Simulation summary

Compound & Space group & System & Functional & Remark & Result \\
\hline
Cr$_{4}$CoRh & #51 & 2 + 2 superlattice & r²SCAN & doubtful: the cells may be in different spin or electronic states, so their differences needn't come from the stated change & N(E) within ~0.4 eV of E$_{F}$ 0.802 states/eV per atom \\
L21 TiFe$_{2}$Al & - & - & PBEsol & - & mean atomic volume 11.9 Å³ per atom \\
CoAgPtNiAl$_{4}$ & #47 & 1 + 1 superlattice & PBEsol+DMFT & - & computed energy band gap 0.00 eV \\
PdPtTe2 & P-3m1 & 1 + 1 superlattice & SevenNet-l3i5 (machine-learned potential) & - & E$_{f}$ -0.32 eV per atom \\